Li<sub>5</sub>HfP<sub>3</sub> (C2/c, #15), -2.4% (001) biaxial strain by PBE0@PBE → theoretical E<sub>g</sub> (direct) 2.664 eV